Computed values

formula, space group, functional, mean free path of electrons at 300 K in r2SCAN [nm]
CaNi2Zn3, P6/mmm, "phonons alone in r2SCAN, at 300 K", 9.5